Simulation summary

At the r2SCAN+rVV10 level, Au_3 cluster adsorbed on Cu(100) (lowest in energy among the flat-lying isomers) shows a shortest Au-Au internuclear distance in the cluster of 2.69 angstrom, a minimum distance to surface Cu atoms of 2.52 angstrom, a net atomic charge summed over the cluster, Bader method of -0.94 e, a net Hirshfeld spin moment of the cluster of 0.0 μ_B and a cluster/support interaction energy with the isolated cluster kept at its adsorbed geometry (positive for attraction) of 8.05 eV.